According to r2SCAN, an O atom (bonded to 2 In and 2 Ga at 1.90 to 2.47 Å) in amorphous In-Ga-Zn-O (In:Ga:Zn = 1:2:1) (defect-free, quenched sample 3) (remark: such values missed their lab check; a learned potential made the glass) has a NQCC C_Q for ¹⁷O of 3.27 MHz and a quadrupolar asymmetry parameter ηQ of 0.53.
At the LC-ωPBE-D3(BJ)/SMD//B3LYP-D4 level, HF-mediated Si–Ge bond scission in the SiGe model cluster SiF₃-GeH₃ in water (3 further explicit waters, etchant at 1 mol/L, associative path) (remark: this method missed its lab check; the change with temperature is unreliable; a lower path may exist; ωB97M-V's barriers for Ge and SiGe are far above those from measured etch rates) shows a log10 of the pseudo-first-order Eyring rate constant per bond in s⁻¹ at 80 °C and 1 mol/L etchant of -4.5.
According to transition-state theory on HSE06-D3(BJ)//r²SCAN+rVV10 (no better than guessing on published processes), the initial uptake of B2H6 with no inhibitor on bare Si(100), with buckled dimers (p(2×2)) versus dried amorphous SiO2, with strained, exposed Si and 1.4 free OH per nm² (precursor at 10 Pa) (remark: r2SCAN+rVV10 missed its lab check on sticking probabilities; first steps on ideal surfaces, not a film's selectivity; one patch of a glass that a learned potential made; the limits are for a further step that takes 1 s or no time; the slab has a lower form; this approach missed its lab check on selectivity; uptake on bare Si may be too low) has a lower bound on log10 of the ratio of the uptake rate on bare Si to that on dried SiO₂ at 400 °C of 3.3, a lower bound on log10 of the ratio of the uptake rate on bare Si to that on dried SiO₂ at 500 °C of 0.8, a lower bound on log10 of the ratio of the uptake rate on bare Si to that on dried SiO₂ at 600 °C of -0.7, an upper bound of the log10 uptake rate on bare silicon relative to dried SiO₂ at 400 °C of 4.7, an upper bound of the log10 uptake rate on bare silicon relative to dried SiO₂ at 500 °C of 5.7 and an upper bound of the log10 uptake rate on bare silicon relative to dried SiO₂ at 600 °C of 6.4.
According to r²SCAN with half a core hole, an O atom (neighbours In at 2.01 Å (which has 5 O), In at 2.06 Å (5 O), In at 2.12 Å (6 O); 2.94 Å from the defect) at an O vacancy (charge +2; the missing O was bonded to 4 In; nearest metals In at 2.5 Å, In at 2.6 Å, In at 2.6 Å, In at 2.8 Å and In at 3.3 Å) in amorphous In2O3 (1 eV broadening, energy scale calibrated to ZnO's measured peak) (remark: not checked against measurements; a learned potential made the glass) has an O K-edge XAS peak cross-section (1st of 4 peaks) of 1.22 Mb, a cross section at the 2nd of 4 maxima in the O K-edge NEXAFS of 0.80 Mb, a σ_peak (O K-edge XAS, peak 3 of 4) of 0.70 Mb and a σ_peak (O K-edge, peak 4 of 4) of 0.52 Mb.
At the r²SCAN ΔSCF on HSE06 geometries level, a Si atom (bonded to 2 N at 1.73 to 1.78 Å and 2 Si at 2.27 to 2.45 Å; 0.3 Å into the amorphous Si2N2O from the interface) in a stack of Si2N2O on Si(001) (remark: atoms' shifts narrowly missed their lab check; one small model of the interface; the frozen core made Si's shifts 12% too large in test molecules; includes this model's interface dipole) shows a Si 2p BE shift (reference: mean Si⁰ peak position inside the Si layer) of 1.02 eV.
At the RPBE at r²SCAN's lattice level, fluorine in an interstitial position neighboring a boron substitutional on silicon in α-quartz silica (P3₂21) (charge -1, C1 symmetry, local vibrational mode: the 2nd highest of 4) (remark: its lab check passed, but had no case like this) shows an ω_harm of 1305 cm-1.
At the PBEsol level, Mg-substituted rutile TiO₂ (8-f.u. supercell, 2 Mg_Ti, 2 oxygen vacancies) (lowest arrangement found, stress-free, space group P1, the ideal rutile cell's axes a ≤ b) (remark: the same calculation in PBEsol on the r2SCAN+rVV10 structure missed its lab check; the rutile cell is probably only metastable) shows a high-frequency dielectric constant along a of 5.01, a bb component of the electronic dielectric tensor of 5.12 and a high-frequency dielectric constant along c of 5.23.
At the transition-state theory on HSE06-D3(BJ)//r²SCAN+rVV10 level, tricarbonyl(cycloheptatriene)molybdenum adsorbed on a full inhibitor layer of bis(dimethylamino)dimethylsilane (bound by SiMe2(NMe2)2 + H* → SiC4H12N* + C2H7N; 1.8 per nm²), less one molecule per cell, on amorphous Al₂O₃ with 7.2 OH/nm² (1.11 nm² cell) (remark: not checked against measurements; one patch of a glass that a learned potential made; the slab has a lower form; with estimated vibrations) shows an activation energy for molecular desorption from the Arrhenius equation at 250 °C of 1.08 eV, a log10(k_des/s⁻¹) for molecular desorption at 150 °C of 6.4, a log10(k_des/s⁻¹) for molecular desorption at 250 °C of 8.9 and a log10(k_des/s⁻¹) for molecular desorption at 350 °C of 10.5.
At the r2SCAN level, C at the coincidence interface of Rh(111) with N-terminated WC-type TaN(0001) (one solute atom per 1.00 nm², matched at 16:13 surface cells, rotated by 13.9°, TaN strained by 1.5% and 1.5%) (remark: this method missed its lab check; an idealized interface, with no sites tried inside the TaN; the host has moments that may be an artifact; the fracture surfaces are metastable) shows a Rice-Wang strengthening energy per solute atom (positive = strengthening, negative = embrittling), solute remaining on the Rh surface of -0.51 eV and a change in the Griffith work of interfacial separation due to the solute (solute on the Rh fracture surface) of -0.08 J/m2.
At the RPBE + defect scattering theory level, a carbon substitutional on gold in purple plague (Fm-3m) (remark: not checked against measurements; spin-orbit coupling would change it; another form has nearly the same energy) shows a residual resistivity per atomic percent in the dilute limit of 12.4 μΩ cm per at.%.
At the scalar-relativistic CCSD(T) level, an isolated He⁰–B⁰ atom pair (lowest electronic state found, relative to the separate atoms) (remark: not checked against measurements) shows a pair potential V(r) at r = 2 Å of 0.276 eV, a pair potential V(r) at r = 2.2 Å of 0.142 eV, a pair potential V(r) at r = 2.4 Å of 0.069 eV and a pair potential V(r) at r = 2.6 Å of 0.031 eV.
At the r²SCAN+rVV10 level, antipolar orthorhombic Pbca Hf₀.₅Zr₀.₅O₂ (clamped to the polar phase's (001) plane at +1% biaxial strain, in its own lowest orientation, one quasi-random Hf16Zr16O64 cell) shows an ECN(Hf) of 6.9, a mean Hf bond length of 2.142 angstrom, an ECN(Zr) of 6.8, a mean Zr bond length of 2.154 angstrom, an ECN(O) of 3.4 and a mean O bond length of 2.146 angstrom.